Simulation summary

When InGaO3(0001) (space group R-3) (9.4 Å film) is calculated with PBEsol, the E_vac − E_VBM is 6.42 eV.
We ran LDA on the (0001) surface of beta-Ge3N4 (space group P63/m) (4.6 Å film) and found that its E_vac − E_VBM is 6.27 eV.
We ran PBE on the (110) surface of zinc-blende CdS (space group F-43m) (18.7 Å film) and found that its E_vac − E_VBM is 5.98 eV. In the lab, CdS (phase not stated) shows an ionisation energy of 6.7 eV (single crystal, (110) face, 1x1 surface).
We ran r²SCAN on TiGe(0001) (space group P6_3/mmc) (7.6 Å film) and found that its E_vac − E_VBM is 4.79 eV.
When t-zirconium(IV) oxide(100) (7.2 Å film) is calculated with HSE06@PBE, the E_vac − E_VBM is 7.07 eV.
We ran PBE+D3(BJ) on a sheet of BiInSe2Te (space group R3m) (1 layer) (remark: doubtful) and found that its E_vac − E_VBM is 5.70 eV.
When the (100) surface of Mg3ZnO4 (space group I4/mmm) (10.7 Å film) is calculated with HSE06@PBE, the E_vac − E_VBM is 6.20 eV.
When the (100) surface of ZrHfO4 (space group I-4m2) (4.0 Å film) is calculated with HSE06@PBE, the E_vac − E_VBM is 8.56 eV.
We ran r2SCAN+D3(BJ) on a (100) thin film of MgZn2Te3 (about 11 Å thick ({110} on the underlying cubic axes)) and found that its E_vac − E_VBM is 5.62 eV.
We ran PBE+D3(BJ) on the (0001) surface of α-quartz GeO2 (space group P3121) (13.4 Å film) and found that its E_vac − E_VBM is 8.34 eV.
When PbSnSeTe(11-20) (space group R3m) (8.9 Å film) is calculated with PBE, the E_vac − E_VBM is 4.62 eV.
We ran PBEsol on a (110) thin film of indium monoantimonide (about 11 Å thick, with Bi for the outermost Sb) and found that its E_vac − E_VBM is 4.19 eV.